Computed values

Crystal	Case	Theory	Surface energy [J/m²]
1T-silicon ditelluride	(0001) surface	r2SCAN+rVV10	0.16